DFT results

| Formula | Symmetry | Theory | Result |
|---|---|---|---|
| InPt3La2Si4 | No. 115 | DFT (r2SCAN) | electrons per atom (filled shells, In 5s) 0.9; band centre from the Fermi level (filled shells, In 5s) -7.14 eV; electrons per atom (filled shells, In 5p) 2.1; band centre from the Fermi level (filled shells, In 5p) -4.48 eV; electrons per atom (filled shells, Si 3p) 2.8; band centre from the Fermi level (filled shells, Si 3p) -3.79 eV |
| V2O3F2 | No. 2 | r²SCAN+U | electrons per atom (filled shells, V 3d) 2.9; band centre from the valence band top (filled shells, V 3d) -3.70 eV; electrons per atom (filled shells, O 2p) 4.8; band centre from the valence band top (filled shells, O 2p) -4.01 eV; electrons per atom (filled shells, F 2p) 5.6; band centre from the valence band top (filled shells, F 2p) -4.95 eV |
| ordered Pd2Ge0.5Si0.5 | No. 62 | DFT (r2SCAN) | electrons per atom (filled shells, Pd 4d) 9.3; band centre from the Fermi level (filled shells, Pd 4d) -3.56 eV; electrons per atom (filled shells, Ge 4s) 1.4; band centre from the Fermi level (filled shells, Ge 4s) -9.24 eV; electrons per atom (filled shells, Ge 4p) 2.7; band centre from the Fermi level (filled shells, Ge 4p) -4.06 eV |
| NiMgCa | No. 62 | DFT (r2SCAN) | electrons per atom (filled shells, Ni 3d) 9.2; band centre from the Fermi level (filled shells, Ni 3d) -1.31 eV |
| Cd2UO5 | C2/c | DFT (r2SCAN) | electrons per atom (filled shells, Cd 4d) 9.9; band centre from the valence band top (filled shells, Cd 4d) -6.43 eV; electrons per atom (filled shells, U 6d) 1.7; band centre from the valence band top (filled shells, U 6d) -3.21 eV; electrons per atom (filled shells, U 5f) 2.5; band centre from the valence band top (filled shells, U 5f) -1.72 eV |
| RbGe | I41/acd | DFT (r2SCAN) | electrons per atom (filled shells, Rb 4p) 6.0; band centre from the valence band top (filled shells, Rb 4p) -12.39 eV; electrons per atom (filled shells, Ge 4s) 1.6; band centre from the valence band top (filled shells, Ge 4s) -6.94 eV; electrons per atom (filled shells, Ge 4p) 3.0; band centre from the valence band top (filled shells, Ge 4p) -1.51 eV |
| Y2OS | No. 129 | DFT (r2SCAN) | electrons per atom (filled shells, Y 4d) 1.7; band centre from the Fermi level (filled shells, Y 4d) -3.38 eV; electrons per atom (filled shells, O 2p) 4.9; band centre from the Fermi level (filled shells, O 2p) -5.29 eV; electrons per atom (filled shells, S 3p) 4.6; band centre from the Fermi level (filled shells, S 3p) -5.24 eV |
| CeMo2Si2C | P4/mmm | DFT (r2SCAN) | electrons per atom (filled shells, Ce 5d) 2.2; band centre from the Fermi level (filled shells, Ce 5d) -3.30 eV; electrons per atom (filled shells, Ce 4f) 1.1; band centre from the Fermi level (filled shells, Ce 4f) -0.55 eV; electrons per atom (filled shells, Mo 4d) 5.2; band centre from the Fermi level (filled shells, Mo 4d) -3.05 eV |
| PbBaK2F6 | No. 14 | DFT (r2SCAN) | electrons per atom (filled shells, Pb 6p) 0.7; band centre from the valence band top (filled shells, Pb 6p) -3.12 eV; electrons per atom (filled shells, F 2p) 5.8; band centre from the valence band top (filled shells, F 2p) -2.37 eV |
| OsLu2LiO6 | No. 14 | DFT (r2SCAN) | electrons per atom (filled shells, Lu 5d) 1.2; band centre from the valence band top (filled shells, Lu 5d) -4.37 eV; electrons per atom (filled shells, Lu 4f) 14; band centre from the valence band top (filled shells, Lu 4f) -3.30 eV; electrons per atom (filled shells, Os 5d) 5.3; band centre from the valence band top (filled shells, Os 5d) -4.59 eV |
| Zn2PdCa2 | No. 15 | DFT (r2SCAN) | electrons per atom (filled shells, Pd 4d) 9.6; band centre from the Fermi level (filled shells, Pd 4d) -3.02 eV; electrons per atom (filled shells, Zn 3d) 10; band centre from the Fermi level (filled shells, Zn 3d) -7.42 eV |
| Y2LaCa | No. 99 | DFT (r2SCAN) | electrons per atom (filled shells, La 5d) 2.6; band centre from the Fermi level (filled shells, La 5d) -0.85 eV; electrons per atom (filled shells, La 4f) 0.1; band centre from the Fermi level (filled shells, La 4f) -0.55 eV; electrons per atom (filled shells, Y 4d) 2.0; band centre from the Fermi level (filled shells, Y 4d) -0.95 eV |
| SnScAgS3 | No. 62 | DFT (r2SCAN) | electrons per atom (filled shells, Ag 4d) 9.8; band centre from the valence band top (filled shells, Ag 4d) -4.08 eV; electrons per atom (filled shells, Sc 3d) 1.6; electrons per atom (filled shells, Sn 5s) 1.8; band centre from the valence band top (filled shells, Sn 5s) -5.41 eV; electrons per atom (filled shells, Sn 5p) 1.7 |
| La2C2Cl | No. 15 | DFT (r2SCAN) | electrons per atom (filled shells, Cl 3p) 5.4; band centre from the Fermi level (filled shells, Cl 3p) -6.27 eV |
| AlPtRuHf | No. 119 | DFT (r2SCAN) | electrons per atom (filled shells, Al 3p) 2.2; band centre from the Fermi level (filled shells, Al 3p) -4.02 eV |
| YPbNaO3 | No. 11 | r²SCAN+rVV10 | electrons per atom (filled shells, Pb 6s) 1.7; band centre from the valence band top (filled shells, Pb 6s) -5.73 eV; electrons per atom (filled shells, Pb 6p) 1.2; band centre from the valence band top (filled shells, Pb 6p) -2.69 eV; electrons per atom (filled shells, Y 4d) 1.2; band centre from the valence band top (filled shells, Y 4d) -2.39 eV |
| Al2B24C | No. 34 | DFT (r2SCAN) | electrons per atom (filled shells, Al 3p) 1.2; electrons per atom (filled shells, B 2p) 2.3; band centre from the Fermi level (filled shells, B 2p) -7.51 eV; electrons per atom (filled shells, C 2p) 3.4; band centre from the Fermi level (filled shells, C 2p) -6.91 eV |
| MgLaB12 | No. 123 | DFT (r2SCAN) | electrons per atom (filled shells, La 5d) 1.7; band centre from the Fermi level (filled shells, La 5d) -4.71 eV; electrons per atom (filled shells, La 4f) 0.2; band centre from the Fermi level (filled shells, La 4f) -3.22 eV; electrons per atom (filled shells, B 2p) 2.5; band centre from the Fermi level (filled shells, B 2p) -5.75 eV |
| Rh2VTa | No. 123 | DFT (r2SCAN) | electrons per atom (filled shells, Ta 5d) 3.9; band centre from the Fermi level (filled shells, Ta 5d) -2.65 eV; electrons per atom (filled shells, V 3d) 3.8; band centre from the Fermi level (filled shells, V 3d) -2.33 eV; electrons per atom (filled shells, Rh 4d) 8.2; band centre from the Fermi level (filled shells, Rh 4d) -3.35 eV |
| WInO4F | No. 12 | DFT (r2SCAN) | electrons per atom (filled shells, In 5s) 0.4; band centre from the valence band top (filled shells, In 5s) -5.17 eV; electrons per atom (filled shells, In 5p) 0.6; band centre from the valence band top (filled shells, In 5p) -3.43 eV; electrons per atom (filled shells, W 5d) 3.2; band centre from the valence band top (filled shells, W 5d) -3.24 eV |
| BiKCs2Cl6 | No. 14 | r²SCAN+rVV10 | electrons per atom (filled shells, Cs 5p) 6.0; band centre from the valence band top (filled shells, Cs 5p) -6.32 eV; electrons per atom (filled shells, K 3p) 6.0; band centre from the valence band top (filled shells, K 3p) -11.46 eV; electrons per atom (filled shells, Bi 6s) 2.0; band centre from the valence band top (filled shells, Bi 6s) -8.54 eV |
| ThBaNa2F8 | No. 5 | DFT (r2SCAN) | electrons per atom (filled shells, Ba 5p) 5.9; band centre from the valence band top (filled shells, Ba 5p) -7.97 eV; electrons per atom (filled shells, Th 6d) 1.1; band centre from the valence band top (filled shells, Th 6d) -1.93 eV; electrons per atom (filled shells, Th 5f) 0.5; band centre from the valence band top (filled shells, Th 5f) -1.08 eV |
| V2MgCuBa2F14 | No. 15 | r²SCAN+U | electrons per atom (filled shells, F 2p) 5.7; band centre from the valence band top (filled shells, F 2p) -4.74 eV |
| TlZnAlF6 | Imma | DFT (r2SCAN) | electrons per atom (filled shells, Al 3p) 0.5; band centre from the valence band top (filled shells, Al 3p) -4.51 eV; electrons per atom (filled shells, F 2p) 5.7; band centre from the valence band top (filled shells, F 2p) -3.00 eV |
| ReThRbN4 | No. 11 | DFT (r2SCAN) | electrons per atom (filled shells, Re 5d) 4.2; band centre from the valence band top (filled shells, Re 5d) -3.84 eV; electrons per atom (filled shells, N 2p) 4.0; band centre from the valence band top (filled shells, N 2p) -1.94 eV |
| InTmBa2Se5 | No. 36 | r²SCAN+rVV10 | electrons per atom (filled shells, Se 4p) 4.9; band centre from the valence band top (filled shells, Se 4p) -1.63 eV |
| NiTlO3 perovskite | No. 14 | r²SCAN+U | electrons per atom (filled shells, Tl 6s) 0.8; band centre from the valence band top (filled shells, Tl 6s) -5.61 eV; electrons per atom (filled shells, Tl 6p) 0.7; band centre from the valence band top (filled shells, Tl 6p) -3.60 eV; electrons per atom (filled shells, Ni 3d) 8.1; band centre from the valence band top (filled shells, Ni 3d) -3.62 eV |
| KLiZnCl4 | P21/m | r²SCAN+rVV10 | electrons per atom (filled shells, K 3p) 6.0; band centre from the valence band top (filled shells, K 3p) -11.59 eV; electrons per atom (filled shells, Zn 3d) 10; band centre from the valence band top (filled shells, Zn 3d) -5.00 eV; electrons per atom (filled shells, Cl 3p) 5.7; band centre from the valence band top (filled shells, Cl 3p) -1.42 eV |
| ordered FeGa0.5Al0.5 | No. 139 | DFT (r2SCAN) | electrons per atom (filled shells, Fe 3d) 6.8; band centre from the Fermi level (filled shells, Fe 3d) -2.65 eV; electrons per atom (filled shells, Ga 4s) 1.1; band centre from the Fermi level (filled shells, Ga 4s) -7.76 eV; electrons per atom (filled shells, Ga 4p) 2.6; band centre from the Fermi level (filled shells, Ga 4p) -4.21 eV |
| ScMgIr | I4mm | DFT (r2SCAN) | electrons per atom (filled shells, Sc 3d) 2.0; band centre from the Fermi level (filled shells, Sc 3d) -2.33 eV; electrons per atom (filled shells, Ir 5d) 8.3; band centre from the Fermi level (filled shells, Ir 5d) -2.99 eV |
| AlIn3Y5 | No. 193 | DFT (r2SCAN) | electrons per atom (filled shells, Y 4d) 2.0; band centre from the Fermi level (filled shells, Y 4d) -1.59 eV; electrons per atom (filled shells, In 5s) 1.2; band centre from the Fermi level (filled shells, In 5s) -5.57 eV; electrons per atom (filled shells, In 5p) 2.4; band centre from the Fermi level (filled shells, In 5p) -1.58 eV |
| Y6Zn5Si | Cmmm | DFT (r2SCAN) | electrons per atom (filled shells, Y 4d) 2.5; band centre from the Fermi level (filled shells, Y 4d) -1.83 eV; electrons per atom (filled shells, Zn 3d) 9.9; band centre from the Fermi level (filled shells, Zn 3d) -7.22 eV; electrons per atom (filled shells, Si 3p) 3.3; band centre from the Fermi level (filled shells, Si 3p) -2.29 eV |